Simulation summary

Formula; System; Method; Theoretical thin-slab band gap including surface states before the reaction [eV]; top of the slab's occupied states referenced to vacuum before the step [eV]; Position of the initial slab's lowest empty electronic state relative to E_vac [eV]; Theoretical thin-slab band gap including surface states after the reaction and removal of any gaseous product [eV]; top of the slab's occupied states referenced to vacuum after the step once any gaseous product has left [eV]; Slab ε_LUMO referenced to the vacuum level (after the step, any evolved gas removed) [eV]
OH-terminated α-cristobalite SiO₂(101) with 4.9 OH nm⁻² as single silanols; "reaction Ta-O-H* + SiH3(NiPr2) → Ta-O-SiH3* + HNiPr2 (next cycle's ligand exchange; following O-H* + TaCl5 → O-TaCl4* + HCl and then O-TaCl4* + H2O → O-TaCl3(OH)* + HCl and then O-TaCl3(OH)* + H2O → O-TaCl2(OH)2* + HCl and then O-TaCl2(OH)2* + H2O → O-TaCl(OH)3* + HCl and then O-TaCl(OH)3* + H2O → O-Ta(OH)4* + HCl; the grafted Ta is bonded to one O and one OH of the surface), 1.63 nm² cell"; HSE06-D3(BJ)//r2SCAN+rVV10; 6.96; -8.42; -1.46; 6.95; -8.52; -1.57